formula	symmetry	system	theory	theoretical E$_{g}$ [eV]
MoWGe2Si2	Amm2	1 + 1 superlattice	PBE+SOC	0.00